First-principles data

Cd₄MgZnSe₅Te [Cm, #8] by r2SCAN+D3(BJ) -> volume 28.0 Å³ per atom